Calculated properties

| Formula | Symmetry | Case | Theory | Remark | Result | experiment |
|---|---|---|---|---|---|---|
| orthorhombic HfZr2Ni4Ge4 | Immm, No. 71 | -1% [100] uniaxial strain | r2SCAN | - | lattice constant a 3.874 angstrom; length of lattice vector b 6.502 angstrom; lattice parameter c 12.95 angstrom; ρ_calc 9.026 g cm⁻³; mean NN distance 2.491 angstrom; distance from hafnium to the closest atom in its first coordination shell 2.743 angstrom | - |
| tetragonal HfMn2Al5 | I4/mmm, No. 139 | - | r2SCAN | - | volume 15 Å³ per atom | - |
| orthorhombic MgAs2 | Cmce, No. 64 | fixed MgP2 cell | TM | - | theoretical energy gap 0.3 eV | - |
| orthorhombic Cu2GeSSe2 | Cmc2_1, No. 36 | +1.12% shear, axes [100] and [010] | TASK | - | theoretical direct gap Eg,dir 0.678 eV | - |
| Ba4Sn3O10 | I4/mmm | - | rigid-ion Morse (force field) | - | lowest optical-branch frequency at the BZ center (negative for an imaginary mode) 51.31 cm-1 | - |
| rhombohedral BaCoC2O6 | R-3m, No. 166 | ferromagnetic | AM05 | doubtful: it includes the strain energy of another functional's geometry | formation enthalpy -1.7 eV atom⁻¹ | - |
| rhombohedral Cr2TiTa2C5 | R3m, No. 160 | - | rMS-RPBEl | doubtful | volume 10 Å³ per atom | - |
| CuZn7 | Fm-3m | - | TPSS | - | density of states within about 0.2 eV of the Fermi energy 0.307 states/eV per atom | - |
| Anh-B (Mg14Si5O24) | - | (001)-plane biaxial strain: -1% | optB86b-vdW | - | theoretical direct gap Eg,dir 5.225 eV | - |
| orthorhombic Al5Ga3N8 | C222, No. 21 | -0.75% [100] uniaxial strain | r2SCAN | - | total energy per atom referenced to zero strain 0.839 meV/atom; uniaxial stress σ (positive in tension) -3.909 GPa | - |
| cubic CuNb | Pm-3m, No. 221 | - | LDA | - | formation enthalpy 0.2 eV atom⁻¹ | - |
| hexagonal InGeP | P6_3mc, No. 186 | (11-20)-plane biaxial strain: -1.5% | PET-OMAD-S (machine-learned potential) | - | volume 21 Å³ per atom | - |
| cubic SrNiYTaO6 | F-43m, No. 216 | - | SCAN | - | hole effective mass (harmonic mean over directions) 0.727 m0; largest local spin magnetic moment μ_spin 1.694 μB | - |
| monoclinic CsCrSb2S7 | C2, No. 5 | collinear up-up-down state | TASK | - | total magnetic moment per atom 0.1 μB/atom | - |
| tetragonal V4FeSe4 | I4/m, No. 87 | fixed V4FeS4 cell | PBEsol | - | total magnetic moment per atom 0.2 μB/atom | - |
| orthorhombic Ga5AlP2As4 | Pmm2, No. 25 | +1.8% shear, axes [010] and [001] | PBEsol | - | theoretical energy gap 1.0 eV | - |
| orthorhombic GeSn3TeSe3 | Immm, No. 71 | - | HSE06 | doubtful: it includes the strain energy of another functional's geometry | ΔE relative to the Amm2 configuration 12.95 meV/atom | - |
| HfSn2S5Se | Cm | - | rev-vdW-DF2 | - | theoretical direct gap Eg,dir 0.818 eV | - |
| tetragonal Ti4CoPt | P4/mmm, No. 123 | - | r2SCAN+SOC | - | total magnetic moment per atom 0.1 μB/atom | - |
| CsK2Cu3C6 | C2/m | - | HSE06 | - | theoretical energy gap 3.1 eV | - |
| monoclinic La3Y3P2As4 | C2, No. 5 | +1.5% [010] uniaxial strain | r2SCAN | - | density of states within about 0.4 eV of the Fermi energy 0.085 states/eV per atom; total energy per atom referenced to zero strain 2.062 meV/atom; uniaxial stress σ (positive in tension) 1.670 GPa | - |
| tetragonal YNiIn5 | P4/mmm, No. 123 | - | PET-OMat-S (machine-learned potential) | - | B0 61 GPa | - |
| monoclinic LaAlTa2O8 | P2, No. 3 | - | MACE-MPA-0 (machine-learned potential) | - | volume 12 Å³ per atom | - |
| orthorhombic TaNbW6S12Se4 | Imm2, No. 44 | - | rVV10 | - | volume 20 Å³ per atom | - |
| tetragonal PdIn2 | I4/mcm, No. 140 | - | SCAN+rVV10 | - | density of states within about 0.4 eV of the Fermi energy 0.382 states/eV per atom | - |
| rhombohedral HfSn2Se6 | R-3, No. 148 | - | mBEEF | - | theoretical direct gap Eg,dir 0.911 eV | - |
| face-centered cubic argon | - | under 3 GPa | HSE06+BSE | - | exciton binding energy (lowest direct state) 1.650 eV; lowest optically allowed excitonic transition energy 9.096 eV; index of refraction at 589 nm (excitons included) 1.535 | Ar (solid, Fm-3m) at ambient pressure: exciton binding energy = 2.08 eV (20 K, n = 1 exciton, including central cell correction, vacuum ultraviolet reflectance), refractive index = 1.291 (at 589 nm, 20 K) |
| orthorhombic VSi2C3 | Cmc2_1, No. 36 | Cmc21 chemical order, 56% hetero-pairs | PBEsol | - | total magnetic moment per atom 0.2 μB/atom | - |
| rhombohedral BaLa2Ir | R-3m, No. 166 | - | PET-OMat-S (machine-learned potential) | - | C44 5.58 GPa; Poisson's ratio (Voigt–Reuss–Hill average) 0.294; polycrystalline P-wave velocity 2.233 km s⁻¹; transverse sound velocity vt of the polycrystalline aggregate 1.207 km s⁻¹; θD from the mean sound velocity 116.2 K | - |
| Co3PtNi2 | P3m1 | - | WC | - | density of states within about 0.2 eV of the Fermi energy 1.069 states/eV per atom; spin polarization near the Fermi level -69.57 %; largest local spin magnetic moment μ_spin 1.791 μB | - |
| orthorhombic GaSCl | Amm2, No. 38 | (001)-plane biaxial strain: +0.75% | r2SCAN+D4 | - | volume 26 Å³ per atom | - |
| H3CdSBr3 | P1 | on the lattice of H3CdSI3 | HSE06+D3(BJ) | - | theoretical energy gap 3.9 eV | - |